Computed values

DD-RSH-CAM with spin-orbit coupling run on Bi2ZnO4 (C2/m) finished: calculated band gap = 3.7 eV